First-principles data

Formula & Symmetry & Case & Functional & Remark & Result \\
\hline
Zn-Ga-Al compound Zn4GaAl & Pmmm, no. 47 & - & PET-OMat-S (machine-learned potential) & - & Hill-averaged shear modulus GH 13.38 GPa; VRH Young's modulus 37.40 GPa; νH 0.397; polycrystalline longitudinal sound velocity 3.572 km s⁻¹; shear sound speed (polycrystalline) 1.475 km s⁻¹; Debye temperature from elastic wave velocities 196.7 K \\
lanthanum gold arsenide LaAuAs & P3m1, no. 156 & - & SevenNet-0 (machine-learned potential) & doubtful & bulk modulus B 91 GPa \\
W-Co-Ni compound WCo2Ni & P4/mmm, no. 123 & - & AM05 & without LO-TO splitting & highest Γ-point phonon frequency 280 cm-1 \\
scandium indium selenide ScInSe3 & P21/m, no. 11 & - & DD-RSH-CAM & - & computed energy gap 2.3 eV \\
indium titanium aluminum antimonide InTiAl2Sb4 & I-4, no. 82 & - & hybrid DFT (HSE06) & doubtful & computed energy gap 1.0 eV \\
Zr8CuRuRh2 & I4/mmm & - & r2SCAN+SOC & - & cell volume per atom 19 Å³/atom \\
BrI3Mg2 & Pm, no. 6 & +3% strain applied along the [010] axis & rVV10 & without LO-TO splitting & highest Γ-point phonon frequency 254 cm-1 \\
AlBGaInP4 & Pm, no. 6 & -3.6% strain applied along the [001] axis & hybrid DFT (HSE06) & - & maximum distance from P to its first-shell neighbors 2.477 angstrom; average lateral strain 0.996 % \\
lanthanum palladium zinc germanide LaPdZnGe2 & I-4m2, no. 119 & +2% biaxial strain parallel to (110), zero out-of-plane strain & LDA+SOC & - & density of states within about 0.2 eV of the Fermi energy 0.272 states/eV per atom \\
titanium nickel silicide Ti2NiSi2 & P4/mbm, no. 127 & - & DFT (PBEsol) & - & C33 251.6 GPa; C44 137.3 GPa; νH 0.238; polycrystalline longitudinal sound velocity 7.849 km s⁻¹; shear sound speed (polycrystalline) 4.602 km s⁻¹; Debye temperature from elastic wave velocities 637.0 K \\
TaW2S2Se4 & P3m1 & - & hybrid DFT (HSE06) & doubtful: it includes the strain energy of another functional's geometry & formation energy per atom -0.6 eV atom⁻¹ \\
As4Ga3In2P & I-4m2, no. 119 & - & DFT (r2SCAN) & - & D_calc 5.227 g/cm3; average nearest-neighbour interatomic distance 2.493 angstrom; unit cell dimension a 4.097 angstrom; lattice parameter c 29.14 angstrom; average P-site bond length (4 nearest neighbors) 2.544 angstrom \\
titanium niobium nitride Ti2Nb3N5 & P-6m2, no. 187 & - & DFT (PBEsol) & - & shear sound speed (polycrystalline) 5.142 km s⁻¹; Debye temperature from elastic wave velocities 782.4 K \\
InSbSe3 & R3c, no. 161 & - & EV93 & doubtful & orientationally averaged electronic relative permittivity εr,∞ 14.19; static refractive index n(0) averaged over directions 3.768 \\
iron aluminum germanide Fe4Al3Ge & P4/mmm, no. 123 & - & hybrid DFT (HSE06) & doubtful: it relaxed to a cell whose proportions differ from the given one's by over 8% & formation energy per atom 0.1 eV atom⁻¹ \\
V6RhNi & Pm-3 & - & HSE12 & - & density of states within about 0.2 eV of the Fermi energy 0.628 states/eV per atom \\